amorphous oxide with a metal composition of In:Ga:Zn = 1:4:1, Ga atom (neighbours O at 1.87, 1.88, 2.03 and 2.08 Å; H at 1.56 Å; nearest metal Ga at 2.90 Å; 1.56 Å from the defect) at an O vacancy holding one H (charge -1; as H on metal; the missing O was bonded to 3 Ga; nearest metals Ga at 1.5 Å, Ga at 1.6 Å, Ga at 2.1 Å, Ga at 2.7 Å and Ga at 3.4 Å) by r2SCAN (remark: not checked against measurements; a learned potential made the glass; metals trap two of the electrons, and in HSE06 such forms are almost never as stable as charge +1; without the cell's charged background, about 0.2 eV higher per unit of positive charge; with the core hole its sign may differ) -> initial-state Ga 1s core-level shift (CLS) from the mean Ga binding energy in the defect-free film -0.23 eV, initial-state Ga 1s core-level binding energy shift relative to the same atom in the defect-free structure -0.34 eV
clean (110) surface of tungsten, reaction SiMe2(NMe2)2 → C6H17N2Si* + H* (by C-H scission; SiMe2(NMe2)2 = bis(dimethylamino)dimethylsilane), slab cell with a surface area of 1.13 nm² by rev-vdW-DF2//r²SCAN+rVV10 (remark: r2SCAN+rVV10 missed its lab check on barriers) -> activation barrier relative to the adsorbed state 0.23 eV, transition-state energy relative to the separated reactants -1.37 eV
otherwise H-passivated Si(001)-2×1 surface, reaction AsCl3(g) → AsCl2* + Cl* (dissociative adsorption) at the two atoms of one dimer (bare Si and bare Si), lateral cell area of 2.36 nm² by r²SCAN+rVV10 -> new As-Si bond length in the product 2.42 Å, new Cl-Si bond length in the product 2.08 Å
hydroxyl-covered (0001) face of alpha-Al₂O₃ with 15.3 bridged OH groups/nm², band of the antisymmetric C-H stretch of CH3 bonded to N (the lower in wavenumber of 2 such; 2 modes per cell) at the reacting site after the step O-H* + SiMe2(NMe2)2 → O-SiMe2(NMe2)* + HNMe2, A_cell = 1.4 nm² by PBEsol (remark: such values missed their lab check in r2SCAN+rVV10; the product may have lower forms) -> intensity-weighted centroid of the harmonic frequencies 2931 cm-1
gaseous P(OMe)3⁺, doublet, cation of: trimethoxyphosphine by ωB97X-D3(BJ) -> Hirshfeld charge of the phosphorus atom 0.59 e, net Hirshfeld charge per methoxo group 0.14 e, Hirshfeld Nα − Nβ for the P atom 0.59, spin population per OMe ligand (Hirshfeld) 0.14
monoclinic hafnia in P2₁/c, In_Hf, charge 0, spin 1/2, about C1 symmetry, nucleus: Hf with 7 O at 2.05 to 2.25 Å, 2.11 Å from the atom with the most spin by HSE06 (remark: a lower, rearranged state exists) -> net spin within the atom's Voronoi cell -0.007 electrons, l = 1 component of the spin population in the atom's PAW sphere -0.001 electrons, atomic d spin population ρd (PAW sphere) -0.008 electrons
otherwise bare β2(2×4)-reconstructed GaAs(001) surface, reaction Ga(CH3)2* → GaCH3* + CH3(g) (desorption of a radical) at a surface As atom at the trench's edge, lateral cell area of 2.55 nm² by r²SCAN+rVV10 (remark: not checked against measurements; includes a rearrangement of the surface) -> energy change on desorption 2.95 eV
the reaction CH3O* → CH3* + O* on Mo(111) by optB88-vdW//rev-vdW-DF2 (remark: not checked against measurements) -> reaction energy at infinite separation of the adsorbed species -0.97 eV
hcp Ru(10-10) with one adsorbed F atom per cell, cut with its top layer 0.78 Å above the next, 92 Å² surface cell by r²SCAN + Boltzmann transport (remark: this method missed its lab check) -> 1 − p, with p the Fuchs specularity parameter (0 for specular reflection) 0.602, resistivity size-effect coefficient per surface, Δρ × t, thick-film limit, average over current directions 4.07 μΩ cm nm, surface-scattering contribution to the resistivity–thickness product per surface, thick-film limit, current along [12̄10] 4.96 μΩ cm nm, surface-scattering contribution to the resistivity–thickness product per surface, thick-film limit, current along [0001] 3.18 μΩ cm nm, σd (diffuse scattering, per defect) 13.7 Å², Δ(ρd) at 1 defect/nm², relative to the clean surface 0.92 μΩ cm nm
coherently strained W on Pd(111) by RPBE (remark: the same calculation in r2SCAN+rVV10 missed its lab check on wetting; the slab's magnetism may be an artefact) -> energy per atom to add ML 1, referenced to strain-free bulk metal (negative if wetting) 0.81 eV, energy cost per atom of growing monolayer 2 from strain-free bulk metal 0.25 eV, energy cost per atom of growing monolayer 3 from strain-free bulk metal 0.38 eV, energy per unit area to cover the bare substrate with one monolayer taken from the bulk metal 1.89 J/m2, monolayer binding energy per adatom, relative to atoms in vacuum, for the first ML (> 0 if bound) 6.85 eV, first-monolayer subsurface energy relative to the surface overlayer, per atom (negative if burial is favoured) -0.98 eV
InGaZnO₄ (IGZO) in P2/m, Oᵢ, Ga and Zn ordered in rows, charge -1, spin 1/2, about Cs symmetry, nucleus: Zn with 5 O at 1.96 to 2.15 Å, 1.96 Å from the atom with the most spin, mean of 2 alike by PBEsol on HSE06 geometries (remark: this charge is never the stable one; the state is in doubt; the isotropic part lacks core polarization) -> isotropic hyperfine coupling constant of ⁶⁷Zn -15.6 MHz, ⁶⁷Zn anisotropic hyperfine constant b (A∥ = a + 2b) 0.67 MHz
B on the Si site at the Σ11 (113)[11̄0] symmetric tilt grain boundary in fluorite CoSi₂, substitutional at the most compressed Si site, one solute per 0.94 nm² by r2SCAN (remark: not checked against measurements) -> energy of the segregated solute minus that of the solute on a substitutional site in bulk CoSi₂ -1.25 eV